DFT results

- orthorhombic Ga2AsCl in Pmn21, #31, -1% biaxial strain in the (001) plane: PET-MAD-S 1.6 (machine-learned potential) (remark: without LO-TO splitting) highest Γ-point phonon frequency 299 cm^-1
- orthorhombic VAsF in Cmmm, #65: MACE-MPA-0 (machine-learned potential) (remark: not the ground state; without LO-TO splitting) highest Γ-point phonon frequency 394 cm^-1
- orthorhombic MnRu3Pt2Pd2 in Pmmm, #47: MACE-MPA-0 (machine-learned potential) (remark: not the ground state; without LO-TO splitting) highest Γ-point phonon frequency 194 cm^-1
- BiSbSe3, 2D form, +4.8% biaxial strain in its plane: GGA-PBEsol (remark: without LO-TO splitting) highest Γ-point phonon frequency 173 cm^-1